Calculated properties

crystal; space group; functional; calculated band gap [eV]
Y4Au3Ge; Pmm2; DFT-r2SCAN; 0.0